Simulation summary

[r2SCAN] Pt impurity at the Σ5 (210)[001] symmetric tilt grain boundary in face-centered cubic Cu, one impurity atom per 0.86 nm² (remark: not checked against measurements): free-surface segregation energy from a substitutional site in bulk Cu (negative if bound) (solute at its most stable site on either fracture surface) = -0.12 eV
[r2SCAN] selenium at the coincidence-lattice interface between the (111) face of Cu and the (0001) face of Ru, solute coverage 1 atom per 0.72 nm², 13:12 coincidence cell, 16.1° rotation, Ru strained -2.7% and -2.7% (remark: not checked against measurements; an idealized interface, with no sites tried inside the Ru; the conductor would break within itself first): free-surface segregation energy from a substitutional site in bulk Cu (negative if bound) (solute on the Ru fracture surface) = -3.31 eV